First-principles data

According to r2SCAN+rVV10, the reaction aniline → C6H6N* + H* (by C-H scission) on bare NiAl(110) slab (A = 0.92 nm² per cell) has a Bader charge of the reacting C atom at the transition state of -0.18 e and a Bader charge of the reacting H atom at the transition state of -0.12 e. According to r2SCAN+rVV10, the reaction Hhfac → C5HF6O2* + H* (by C-H scission; Hhfac = hexafluoroacetylacetone (enol)) on pristine Ru(0001) (A = 1.01 nm² per cell) has a Bader charge of the reacting C atom at the transition state of -0.27 e and a Bader charge of the reacting H atom at the transition state of -0.02 e. At the r2SCAN+rVV10 level, the reaction MoCp2H2 → C10H11Mo* + H* (by C-H scission; MoCp2H2 = bis(cyclopentadienyl)dihydridomolybdenum) at a full inhibitor layer of butanethiol (bound by BuSH → C4H9S* + ½ H2; 5.9 per nm²), less one molecule per cell, on pristine Mo(110) (A = 1.54 nm² per cell) (remark: the inhibitors move aside, over an unknown barrier) shows a Bader charge of the reacting C atom at the transition state of -0.44 e and a Bader charge of the reacting H atom at the transition state of -0.12 e. At the r2SCAN+rVV10 level, the reaction Mo(cht)(CO)3 → C10H7MoO3* + H* (by C-H scission; Mo(cht)(CO)3 = tricarbonyl(cycloheptatriene)molybdenum) at a full inhibitor layer of aniline (bound by aniline → C6H6N* + ½ H2; 2.0 per nm²) on pristine W(110) (A = 1.48 nm² per cell) shows a Bader charge of the reacting C atom at the transition state of -0.41 e and a Bader charge of the reacting H atom at the transition state of -0.17 e. At the r2SCAN+rVV10 level, the reaction [CO2]H* + RuO4 → [CO2]ORuO2(OH)* at a full inhibitor layer of HCOOH (bound by HCOOH + NH2* → CHO2* + NH3; 4.3 per nm²), less one molecule per cell, on amorphous Si3N4 with 4.3×10¹⁴ cm⁻² NH2 and 4.3×10¹⁴ cm⁻² NH (A = 1.16 nm² per cell) (remark: one patch of a glass that a learned potential made; the slab has a lower form) shows a Bader charge of the reacting C atom at the transition state of 1.71 e and a Bader charge of the reacting H atom at the transition state of 0.36 e. At the r2SCAN+rVV10 level, the reaction Ru(EtCp)2 → C14H17Ru* + H* (by C-H scission; Ru(EtCp)2 = bis(ethylcyclopentadienyl)ruthenium) at a full inhibitor layer of aniline (bound by aniline → C6H6N* + ½ H2; 5.4 per nm²), less one molecule per cell, on pristine Cu(111) (A = 1.48 nm² per cell) shows a Bader charge of the reacting C atom at the transition state of -0.16 e and a Bader charge of the reacting H atom at the transition state of -0.14 e. At the r2SCAN+rVV10 level, the reaction C5H4N* + H2O → pyridine + OH* at a full inhibitor layer of pyridine (bound by pyridine → C5H4N* + ½ H2; 4.5 per nm²) on bare TiN(100) slab (A = 1.78 nm² per cell) shows a Bader charge of the reacting C atom at the transition state of 0.17 e, a Bader charge of the reacting N atom at the transition state of -1.32 e, a Bader charge of the reacting O atom at the transition state of -1.21 e and a Bader charge of the reacting H atom at the transition state of 0.50 e. At the r2SCAN+rVV10 level, the etch step (*CH2)SiF2(CH3) + H2O(g) → *CH3 + SiF2(CH3)(OH)(g) (H2O breaking the last Si-C back bond) on α-cristobalite SiO2(101) slab terminated by 4.9 single Si–OH groups per nm² of surface (simulation cell of 1.63 nm²) (remark: charges from the smooth valence density) shows a Bader charge of the reacting C atom at the transition state of -1.28 e, a Bader charge of the reacting Si atom at the transition state of 3.04 e, a Bader charge of the reacting O atom at the transition state of -1.41 e and a Bader charge of the reacting H atom at the transition state of 0.54 e. According to r2SCAN+rVV10, the reaction OMe* → O* + CH3* (ligand's decomposition on a metal; following MeOH → OMe* + H) on pristine Rh(111) surface (A = 0.99 nm² per surface cell) (remark: r2SCAN+rVV10's magnetism here may be an artefact) has a Bader charge of the reacting C atom at the transition state of 0.05 e and a Bader charge of the reacting O atom at the transition state of -0.79 e. At the r2SCAN+rVV10 level, the reaction SiMe3(NMe2) → C5H14NSi* + H* (by C-H scission; SiMe3(NMe2) = (dimethylamino)trimethylsilane) on pristine Ir(111) (A = 1.02 nm² per cell) shows a Bader charge of the reacting C atom at the transition state of -0.91 e and a Bader charge of the reacting H atom at the transition state of 0.08 e. According to r2SCAN+rVV10, the reaction SiCl4(g) → SiCl3* + Cl* (dissociative adsorption; SiCl3 goes to the C atom and Cl to the Si atom) at an atom of a step's edge and the lower terrace's nearest (bare Si and bare C) on bilayer-stepped 4H-SiC(000-1), otherwise H-saturated (A = 2.62 nm² per surface cell) has a Bader charge of the reacting C atom at the transition state of -2.79 e and a Bader charge of the reacting Cl atom at the transition state of -0.76 e. According to r2SCAN+rVV10, the reaction Ru(tmm)(CO)3 → C7H5O3Ru* + H* (by C-H scission; Ru(tmm)(CO)3 = tricarbonyl(trimethylenemethane)ruthenium) at a full inhibitor layer of acetic acid (bound by AcOH → C2H3O2* + ½ H2; 6.8 per nm²), less one molecule per cell, on pristine Co(0001) (A = 1.47 nm² per cell) (remark: an unconfirmed saddle; the inhibitors move aside, over an unknown barrier) has a Bader charge of the reacting C atom at the transition state of -0.44 e and a Bader charge of the reacting H atom at the transition state of -0.09 e.